DFT results

With DFT-LDA, we obtain for a bismuth-on-zinc substitution in zinc tungstate in P2/c (on 1 of 4 sublattice sites) a net spin magnetization integrated over the cell of 0.902 μ_B and a maximum atom-resolved spin moment of 0.205 μ_B.
Calculations on a neutral missing phosphorus atom (site 5 of 6) in AlGa₂In₃P₆ in P3m1 (36-atom supercell) with r2SCAN meta-GGA (remark: doubtful: two programs disagree under PBEsol) yield a net spin magnetization integrated over the cell of 1 μ_B.
With PBE+D3, we obtain for a selenium-on-phosphorus substitution in hexagonal sodium phosphide (on 1 of 6 sublattice sites) (remark: doubtful) a net spin magnetization integrated over the cell of 0.001 μ_B and a maximum atom-resolved spin moment of 0.000 μ_B.
With DFT (PBE), we obtain for a neutral missing gallium atom in MgGaInO₄ in R3m (28-atom supercell) a net spin magnetization integrated over the cell of 3.001 μ_B and a maximum atom-resolved spin moment of 0.547 μ_B.